Calculated properties

When Cu2HgSiSeS2Te [Cm] (-0.5% uniaxial strain along [100]) is calculated with DFT (r2SCAN), the energy relative to the unstrained structure is 0.162 meV/atom and the uniaxial normal stress (compression negative) is -0.465 GPa.